Computed values

orthorhombic Fe3Ni7PdPt (space group Pmmm), shear strain of +5.4% between the [010] and [001] directions | DFT (r2SCAN) | magnetic moment 1.3 μB per atom
monoclinic Ga2Mn7O6 (space group C2/m) | hybrid DFT (HSE06) | magnetic moment 2.0 μB per atom